First-principles data

Calculations on titanium monosilicide (TiSi) (space group Cmmm) (-1.6% [001] uniaxial strain) with LDA (VWN) yield a density of states within about 0.2 eV of the Fermi energy of 0.615 states/eV per atom.

With DFT-PBE, we obtain for InAl3C3 (space group P-6m2) (-1.5% [1-100] uniaxial strain) a density of states within about 0.2 eV of the Fermi energy of 0.287 states/eV per atom, an elastic strain energy of 1.380 meV atom⁻¹ and a uniaxial normal stress (compression negative) of -2.049 GPa.